Calculated properties

1. β-Ga2O3, Ag at the Ga position, charge -1, spin 1/2, on the Ga site with 6 O at a mean 2.00 Å, about C1 symmetry, nucleus: Ag with 6 O at 2.08 to 2.41 Å, part of the defect and with the most spin: DD-PBE0 on HSE06 geometries (remark: transition-metal guests' couplings missed their lab check; the orbital term is left out, and may be large) ¹⁰⁷Ag isotropic hyperfine parameter A_iso 113 MHz, axial component b of the ¹⁰⁷Ag hyperfine tensor (A∥ = A_iso + 2b) 36.8 MHz
2. reaction of SiH2IOH with H2O to form SiH2(OH)2 and HI in the gas phase: transition-state theory with Eckart tunneling on r2SCAN-D4//ωB97X-D3(BJ) (remark: the same calculation in ωB97M-V missed its lab check on rates) log10 k_HPL at 100 °C (k in cm³/molecule/s) -19.9, log10 k_HPL at 200 °C (k in cm³/molecule/s) -18.6, log10 k_HPL at 300 °C (k in cm³/molecule/s) -17.8, log10 k_HPL at 400 °C (k in cm³/molecule/s) -17.1